DFT results

Formula, Method, ΔH_rxn at 298 K [kJ/mol], Free enthalpy of reaction ΔrG at 100 °C and 1 bar [kJ/mol], Free enthalpy of reaction ΔrG at 200 °C and 1 bar [kJ/mol], Free enthalpy of reaction ΔrG at 300 °C and 1 bar [kJ/mol], Free enthalpy of reaction ΔrG at 400 °C and 1 bar [kJ/mol]
reaction of SiH2ClN(CH3)2 with HCl to form SiHCl2N(CH3)2 and H2 in the gas phase, ωB97M-V//ωB97X-D3(BJ), -88.3, -81.0, -79.3, -77.8, -76.5